First-principles data

optB88-vdW//rev-vdW-DF2 predicts that the reaction CH3CH2I* → CH2CH2I* + H* on Mo(110) precovered with 4.5 N(CH3)2 per nm² (1.12 nm² cell) (remark: the same calculation in rev-vdW-DF2 missed its lab check on clean surfaces' barriers; the layer rearranges into a higher form than its reference, and a lower one may exist; a lower path, on which other bonds change too, may exist; the clean surface's value is doubtful; a reactant or product has no intact minimum) has a transition-state energy relative to that on the clean surface, both referenced to the gas phase of 1.67 eV. DFT-HSE06 gives a complex of an In vacancy and Ti incorporated on the In sublattice (VIn–TiIn) in bixbyite In2O3 (space group Ia-3, #206) (first In site 6-coordinate by O, mean 2.18 Å, second In site 6-coordinate by O, mean 2.19 Å, spin-only moments 1 μB (charge +1) and 0 μB (charge 0)) (remark: one charge is never the lowest (negative U); the host also self-traps holes; from an extrapolated curve; such barriers missed their lab check, and real ones can be far lower) a height of the crossing point above the initial-state minimum in the configuration coordinate diagram, hole capture at q = 0 of 0.04 eV. optB88-vdW on rev-vdW-DF2 geometries gives an ordered monolayer of the phosphonic acid C8H19O3P (R-PO(OH)2 → RPO3H* + H*, R = octyl, H* on a surface anion) on bare tetragonal SrTiO3(001), SrO-ended (2.2 molecules/nm², 2 per cell) (remark: not checked against measurements; protons moved, so the layer isn't quite the equation's product; includes a rearrangement of the surface) an energy change per molecule on reaction of the gas with the uncoated surface (negative if energy is released) of -4.36 eV. HSE06 + one-dimensional multiphonon theory predicts that Zn incorporated on the Si sublattice (ZnSi) in 3C-SiC (space group F-43m, #216) (μ_tot(q = -1) = 1 μB, μ_tot(q = -2) = 0 μB) (remark: such values missed their lab check badly, and real capture can be far faster) has a direct nonradiative multiphonon electron capture cross section at T = 300 K, initial charge state -1 of 4.4e-19 cm², a direct nonradiative multiphonon electron capture cross section at T = 150 K, initial charge state -1 of 9.1e-20 cm², a direct nonradiative multiphonon electron capture cross section at T = 450 K, initial charge state -1 of 1.1e-18 cm², a direct multiphonon electron capture coefficient at 300 K for the defect in charge state -1 of 9.2e-12 cm³/s and an E_σ for electron capture near 300 K, initial charge state q = -1 of 0.06 eV. r2SCAN on r2SCAN+rVV10 geometries gives a C atom (bonded to H, C and 2 Co) of intact adsorbed dicobalt hexacarbonyl tert-butylacetylene on hydroxyl-covered monoclinic HfO2(-111) with OH densities of 2.3 nm⁻² (terminal) and 2.3 nm⁻² (bridging) (adsorbate coverage of 0.76 per nm²) a ground-state QTAIM charge of C of -0.40 e. r2SCAN+rVV10 gives the etch step (*N)2(*NH)SiF + HF(g) + HF(g) → (*N)2SiF2···*NH2 + HF(g) (HF adding across the Si-N back bond (to *NH), with a second HF as the proton's relay) on (0001) surface of β-Si3N4 with 6.0 NH2 nm⁻² and 6.0 NH nm⁻² (1.50 nm² supercell) (remark: this method missed its lab check on barriers; a higher saddle may lie on the way) a forward activation barrier starting from the adsorbed reactant of 1.09 eV, a transition-state energy vs. reactants at infinite separation of -0.63 eV, a reverse activation energy from an intermediate of 0.16 eV and a largest cumulative energy rise from any state to a later one on the reaction and desorption pathway of 1.76 eV. r2SCAN+rVV10 gives a bilayer of ZrSSe (S-Zr-Se from the bottom) on SnS2 in AbC CaB stacking (sites lettered from the bottom, anions in capitals, strained to a common lattice) (remark: not checked against measurements) a stacking energy relative to AbC AbC of 76.19 meV per unit cell, a vertical distance between the nearest atomic planes of adjacent layers of 3.657 angstrom and a Δφ (electrostatic potential in vacuum, above minus below) of -142.7 mV. r2SCAN+rVV10 predicts that the band of the bend of OH bonded to Si (mixed with the motion of the slab's own bonds; the lower in wavenumber of 2 such; one mode per cell) at the reacting site before the step O-H* + SiPh(OMe)3 → O-SiPh(OMe)2* + MeOH on a-SiO2 (4.1 OH/nm²) (1.5 nm² surface cell) (remark: such values missed their lab check in r2SCAN+rVV10; one small patch, and a learned potential made the glass; less sure, as it couples to atoms that were held) has a harm. freq. of 830 cm-1. PBEsol on HSE06 geometries gives a complex of the N self-interstitial and Zr incorporated on the Al sublattice (N_{i}–Zr_{Al}) in Al1 N1 (charge -1, spin 1/2, about C1 symmetry, nucleus: N with 4 Al at 1.82 to 1.96 Å, 4.5 Å from the atom with the most spin) (remark: this charge is never the stable one) an isotropic hyperfine parameter A_iso of ¹⁴N of 14.7 MHz, a dipolar hyperfine coupling T of ¹⁴N (A∥ = A_iso + 2T) of 3.38 MHz, a ¹⁴N quadrupole coupling constant e²qQ/h of -0.65 MHz and a N↑ − N↓ in the atom's Voronoi cell of 0.068 electrons. HSE06 ΔSCF on r2SCAN+rVV10 geometries predicts that an S atom (in O2S; bonded to 2 O) of reacted SO2 (inserted into a surface Si-Si bond) on Si(100)-(2×1) with every dimer capped by one OH and one H, the OH groups aligned on one side of the row (adsorbate coverage of 0.85 per nm²) (remark: its lab check passed, but had no case like this; the surface is metastable, as it has a lower form; other products may be lower; less sure, as electrons probably drifted into a level that the hole pulls down) has a S 2p3/2 BE (vs. E_vac of the adsorbate-free surface, one-point calibration to experiment) of 169.50 eV. r2SCAN+rVV10 gives the band of the bend of CH bonded to two C and Ru (mixed with the C-C stretch of CH bonded to two C and Ru; the 3rd highest in wavenumber of 6 such; 2 modes per cell) at the reacting site after the step RuCp2 → Ru(C5H5)* + C5H5* on pristine Cu(111) slab (0.9 nm² surface cell) (remark: such values missed their lab check in r2SCAN+rVV10; the product may have lower forms) a lowest harmonic frequency in the band of 1060 cm-1 and a harmonic vibrational frequency of the band's highest mode of 1065 cm-1. harmonic transition-state theory on rev-vdW-DF2 predicts that the elementary step HCHO* → CH2* + O* on CH3-covered Ru(0001) with 5.9 preadsorbed CH3 per nm² (supercell area of 1.02 nm²) (remark: this method missed its lab check on clean surfaces' barriers) has a log10 k_fwd (s⁻¹) at 200 °C of 4.9, a log10 k_fwd (s⁻¹) at 300 °C of 6.4, a log10 k_fwd (s⁻¹) at 400 °C of 7.5 and a log10 of the site-normalized backward rate constant in s⁻¹ at unit coverages, 300 °C of -2.4. DFT-HSE06 predicts that a complex of an O vacancy and Sc incorporated on the Zr sublattice (VO–ScZr) in baddeleyite (ZrO2) (charge +2, spin 1/2, on the O site with 3 Zr at a mean 2.09 Å, about C1 symmetry, nucleus: Zr with 7 O at 2.03 to 2.27 Å, 2.22 Å from the atom with the most spin) has a N↑ − N↓ in the atom's Voronoi cell of -0.009 electrons, an integrated s spin density inside the atomic PAW sphere of -0.002 electrons and a N_d↑ − N_d↓ in the atom's PAW sphere of -0.008 electrons. ωB97X-D3(BJ) gives the gas-phase abstraction Sc(Me-amd)3 + CH3 → Sc(CH3NC(CH2)NCH3)(Me-amd)2 + CH4 (Me-amd: N,N'-dimethylacetamidinate) a reacting C-H bond length in reactant 1 of 1.10 angstrom, a MBO of the reacting C–H bond in reactant 1 of 0.94, a net charge on the Sc atom in reactant 1 by Hirshfeld partitioning of 0.50 e and a net atomic charge on the first reactant's reaction-site C from Hirshfeld population analysis of -0.10 e. HSE06-D3(BJ)//r2SCAN+rVV10 predicts that the reaction S-H* + ZnEt2 → S-ZnEt* + C2H6 (first ligand exchange) on zinc-blende ZnS(110), with one H2S for each top Zn, a third of them split into SH and H (1.22 nm² supercell) (remark: not checked against measurements; the reference surface relaxed to a lower form) has a precursor-state adsorption energy before reaction (negative = bound) of -0.78 eV, a reaction energy from separated reactants to separated products of -2.32 eV, a best-site reaction energy including product desorption, from separated reactants to separated products (best of the sites found) of -2.71 eV, a reaction energy excluding product desorption (separated reactants to adsorbed products) of -2.62 eV and an energy cost of desorbing the gaseous product from the surface of 0.30 eV. r2SCAN+rVV10 predicts that the etch step NF3(g) → 2 F (each on 3 Ta) + NF (on 3 Ta) (NF3 breaking its N-F bond) on Ta-terminated θ-TaN(0001) slab, bare (0.89 nm² supercell) (remark: not checked against measurements; its electronic state is in doubt; the surface is metastable, as it has a lower form) has an adsorption energy of the unreacted molecule (negative = exothermic) of -0.55 eV and a product energy with respect to the separated reactants of -12.23 eV. optB88-vdW//rev-vdW-DF2 gives the reaction Ni(CH2CHCH2)Cp(g) + 4 N2H4(g) → Ni(s) + 8 HCN(g) + 9 H2(g) (remark: this method missed its lab check, putting depositions too far uphill) a reaction energy without zero-point or thermal corrections of 7.44 eV, a Gibbs free energy change at 200 °C for gaseous reactants and products each at 1 bar of -2.94 eV, a Gibbs free energy change at 300 °C for gaseous reactants and products each at 1 bar of -4.60 eV and a Gibbs free energy change at 400 °C for gaseous reactants and products each at 1 bar of -6.28 eV. DFT-r2SCAN gives a free-standing 3.11 nm thick (111) film of Ir (space group Fm-3m, #225) (thickness: 14 atomic layers, top-side adsorbate: ordered N at 7.8 atoms/nm², temperature: 300 K, transport direction: [10-1]) (remark: not checked against measurements; the adsorbed layer is unstable against desorbing as molecules) a ballistic conductance per unit width of 59.2 G₀/nm, a ballistic electrical conductance divided by cross-section area of 1.47 ×10¹⁵ S/m², a specific ballistic conductance (G/A) divided by its bulk value of 0.734, a ratio of electrical conductivity to that of the bulk for a common constant relaxation time of 0.539 and a ballistic conductance relative to the clean film along the same crystal direction of 0.839. DFT-r2SCAN predicts that dissolved Zn in N1 Nb2 (space group P-31m, #162) (chemical-potential range limited by precipitation of the pure elements or by vacancies forming spontaneously, without other compounds as competing phases) (remark: not checked against measurements) has an equilibrium activation energy for diffusion by the interstitial mechanism, relative to its most stable site (Nb-rich limit) of 3.80 eV and an equilibrium activation energy for diffusion by the interstitial mechanism, relative to its most stable site (N-rich limit) of 5.38 eV. DFT-r2SCAN gives the 14 O atoms (those within 4 Å of the defect) at an O vacancy holding one H (charge +1; as H on metal; the missing O was bonded to 2 Ga and 1 Zn; nearest metals Zn at 1.9 Å, Ga at 2.0 Å, Ga at 3.1 Å, Zn at 3.3 Å and Zn at 3.5 Å) in Ga-Zn-O in the amorphous phase (Ga:Zn at. ratio 1:1) (remark: not checked against measurements; a learned potential made the glass; without the cell's charged background, about 0.2 eV higher per unit of positive charge) an average initial-state O 1s BE shift vs. the same atoms in the defect-free cell of 0.12 eV. r2SCAN with semicore states predicts that an O atom (bonded to 2 In and 1 Zn at 1.91 to 2.07 Å) in amorphous In-Ga-Zn oxide (In:Ga:Zn = 1:2:1) (defect-free, quenched sample 6) (remark: such values missed their lab check; a learned potential made the glass) has a C_Q(¹⁷O) of 4.13 MHz. r2SCAN+rVV10//rev-vdW-DF2 predicts that the surface reaction CHCHCHC_ads → CHCHCH_ads + C_ads over Rh(100) (remark: not checked against measurements) has a reaction energy with each species adsorbed separately of -0.71 eV. RPBE//r2SCAN+rVV10 gives the reaction O-SiH2(NHtBu)* + H2O → O-SiH2(OH)* + tBuNH2 (co-reactant's ligand exchange; following O-H* + SiH2(NHtBu)2 → O-SiH2(NHtBu)* + tBuNH2; the grafted Si is bonded to one O of the surface) on hydroxylated α-Al2O3(0001), with 15.3 bridging OH per nm² (1.37 nm² cell) (remark: r2SCAN+rVV10 missed its lab check on barriers) an E(TS) − E(adsorbed reactants) of 1.18 eV, a relative energy of the TS (separated reactants = 0) of 0.92 eV and a reverse E_a, largest rise from a local minimum to a saddle along the reverse path of 1.46 eV. rev-vdW-DF2 gives the band of the bend of OH bonded to Ga (the lower in wavenumber of 2 such; one mode per cell) at the reacting site before the step O-H* + TiCl4 → O-TiCl3* + HCl on a-InGaZnO4 (6.9 OH/nm²) (1.2 nm² surface cell) (remark: not checked against measurements; one small patch, and a learned potential made the glass) an infrared intensity I_⊥ (per cell, field perpendicular to the surface plane) of 6.9 km/mol. r2SCAN-D4//ωB97X-D3(BJ) gives the reactant complex of the gas-phase protolysis Nb((CH3)3CN)(N(CH3)2)3 + (CH3)3CNH2 → Nb((CH3)3CNH)((CH3)3CN)(N(CH3)2)2 + HN(CH3)2 (singlet state) (remark: not checked against measurements) an enthalpy relative to the separated reactants at 298 K of -34.0 kJ mol⁻¹. PBE0-D3(BJ)/SMD//B3LYP-D4 predicts that oxidation by aqueous HO2⁻ of the Si–H bond in silicon modeled as a Si(SiH3)3–H cluster (extra explicit H2O: 4, etchant: 1 M, path: alternative to the lowest found, mechanism: one-step oxidation) (remark: this method missed its lab check) has a maximum Gibbs energy rise from the reactants or any minimum to a later transition state at 25 °C of 84.8 kJ mol⁻¹. r2SCAN+rVV10 on rev-vdW-DF2 geometries gives an ordered monolayer of the thiol C12H23F3S (R-SH → RS* + ½ H2, R = 12,12,12-trifluorododecyl) on clean NiAl(110) (4.33 molecules/nm², 1 per cell) (remark: this kind of calculation missed its lab check; such changes were mostly too negative) a coating-induced work function change of -0.34 eV. HSE06 on r2SCAN+rVV10 geometries predicts that wz-AlN with a cation-site Y concentration of 8.33% ((0001)-oriented film at -1% epitaxial strain, biaxial, one Al44Y4N48 special quasirandom structure, uniform switching through the hexagonal layered (h-BN-type) phase) has a calculated VBM–CBM gap (at the transition state) of 3.85 eV. DFT-HSE06 predicts that carbon substituting for oxygen together with added hydrogen near the amorphous SiO2/amorphous InGaZnO4 interface (within non-crystalline InGaZnO4, 1.7 Å from interface no. 1) (remark: one site in one model; one charge is only metastable; the passivant doesn't stay bonded at the defect; includes a wider rearrangement of the stack; an unsure charge correction; this method missed its lab check) has a (+5/+4) charge transition level above the a-InGaZnO4 VBM of 4.46 eV. PBEsol (partly with r2SCAN force constants) + T-matrix and Boltzmann transport gives Sn on Sb's site in zinc-blende GaSb (space group F-43m) (charge -1, no free-carrier scattering, 1e20 defects/cm³) (remark: the same calculation in r2SCAN missed its lab check on dopants that give free carriers; the host's gap nearly or wholly closes in this functional) an avg. phonon-defect scattering rate (ΔM only, f = 0.5 THz) of 4.4e-05 ns⁻¹, an avg. phonon-defect scattering rate (ΔM only, f = 1 THz) of 0.0012 ns⁻¹, an avg. phonon-defect scattering rate (ΔM only, f = 1.5 THz) of 0.022 ns⁻¹, an avg. phonon-defect scattering rate (ΔM only, f = 2 THz) of 0.024 ns⁻¹ and an avg. phonon-defect scattering rate (ΔM only, f = 3 THz) of 0.0097 ns⁻¹. DLPNO-CCSD(T)/CBS//B3LYP-D4 plus ωB97M-V/SMD solvation with no outer waters and a literature proton hydration energy gives the aqueous equilibrium [WO2(C2H3O2)(OH)(H2O)2] ⇌ [WO2(C2H3O2)(OH)2(H2O)]⁻ + H⁺ (ligand, in any protonation state: acetate) (remark: the same calculation in ωB97M-V/SMD missed its lab check; the method's mean absolute error on like measurements is 4.4 log units) an ionisation constant pKa at 25 °C of 2.3.